Computed values

formula, functional, remark, segregation energy from the same defect in bulk NiAl (negative if bound) [eV]
interstitial-mechanism diffusion of N along the Σ5 (310)/[001] symmetric tilt grain boundary of NiAl (CsCl type), PBEsol, not checked against measurements, -1.27